DFT results

## Ag14GaGe [Amm2], neutral Ag vacancy (site 3 of 7), 32-atom cell
r2SCAN results
mean outward relaxation of the nearest neighbours around the defect: -0.037 Å
largest atomic shift in the host crystal: 0.067 Å

## ZrIn2Al [I4/mmm, no. 139]
HSE06 results
remark: doubtful: it includes the strain energy of another functional's geometry
formation energy: -0.4 eV per atom

## Mo3IrPt2 [P2/m, no. 10]
BEEF-vdW results
density of states within about 0.4 eV of the Fermi energy: 0.623 states/eV per atom

## Cu3NiO4 [Fmmm, no. 69]
HSE06 results
formation energy: -0.8 eV per atom

## BaCaZn [P4/mmm], (110) surface, 10.9 Å film
PBEsol results
surface energy per unit area: 0.5 J/m²

## CrSi2-type niobium digermanide(0001) surface, 9.0 Å film
PBEsol results
surface energy per unit area: 2.0 J/m²

## BaCa3Pd [P63/mmc], (10-10) surface, 7.0 Å film
HSE06 results
calculated energy band gap: 0.0 eV

## Ta2Mo5(10-11) surface [R-3m, no. 166], 11.4 Å film
HSE06 results
calculated energy band gap: 0.0 eV

## ordered ZnSe0.75Te0.25 [Amm2, no. 38], Bi at the Te position, 1 in 4
HSE06 results
calculated electronic gap between occupied and empty levels: 0.000 eV

## 2H-niobium disulfide, Bi at the S position, 1 in 16
optB88-vdW results
remark: doubtful: the cells may differ in a second way, such as a distortion that only some of them made, so their differences needn't come from the stated change
density of states within about 0.4 eV of the Fermi energy: 0.661 states/eV per atom

## PbCdZn2Se4 [I-4], (100) surface, 15.3 Å film
MACE-MPA-0+D3(BJ) (machine-learned potential) results
surface energy per unit area: 0.4 J/m²

## Ta3TiC4(100) surface [I4/mmm, no. 139], 6.6 Å film
PBEsol results
surface energy per unit area: 1.8 J/m²

## Pd3Zn2Al2 [R-3m], (10-11) surface, 10.8 Å film
r2SCAN results
⟨dNN⟩: 2.496 Å
film thickness (nucleus to nucleus): 9.641 Å
minimum nearest-neighbour distance: 2.410 Å

## BaNb5O8 [P4/m, no. 83], neutral Nb vacancy defect (5-fold site), 28-atom cell, from the pure elements
PBEsol results
defect formation enthalpy ΔHf: 3.6 eV

## SrCaSi [F-43m]
MACE-MPA-0 (machine-learned potential) results
formation energy: -0.4 eV per atom

## Ti2Pt2In [P4/mbm, no. 127]
PBEsol results
atomic volume: 17 Å³ per atom

## In6P2As3Sb(110) surface [P2/m, no. 10], 6.9 Å film
LDA results
vacuum work function: 4.7 eV

## lutetium phosphate (LuPO4) [I4_1/a, no. 88], (001) surface, 13.7 Å film
LDA results
VBM depth below vacuum: 7.6 eV

## MnFePt2Ni8 [C2/m, no. 12]
PBEsol results
atomic volume: 11 Å³ per atom

## Y4CuIn [P21/m], (001) surface, 8.4 Å film
r2SCAN results
vacuum work function: 3.7 eV

## Mg2La3Al7 [R-3m, no. 166], In at the Al position (7-fold site), 1 in 28
r2SCAN results
density of states within about 0.4 eV of the Fermi energy: 0.410 states/eV per atom

## Sr2ZnNSb [P2_1/m, no. 11], In at the Zn position, 1 in 8
HSE06 results
remark: doubtful: it includes the strain energy of another functional's geometry
ΔE_sub: 1.4 eV

## LiSnS2(10-10) surface [R-3m, no. 166], 6.5 Å film
LDA results
remark: doubtful: it includes the strain energy of another functional's geometry
surface energy per unit area: 0.5 J/m²

## double perovskite Sc2MnNiO6, neutral Mn vacancy defect, 40-atom cell
PBEsol results
remark: not the ground state
total spin magnetic moment of the cell: 12.93 Bohr magnetons
highest spin moment of any atom: 2.609 Bohr magnetons